DFT results

1. fluorite-type PbF2, temperature: 300, carriers: electrons, doping: 19: r2SCAN ratio of the best axis's peak power factor with electrons at 300 K by AMSET to the worst axis's at that doping 1.0, peak figure of merit with electrons at 300 K for an assumed lattice 0.42, electrons' deformation potential 4.1 eV, electronic permittivity, as AMSET was given it 3.2, static permittivity, as AMSET was given it 30.7, polar phonon's effective energy 41 meV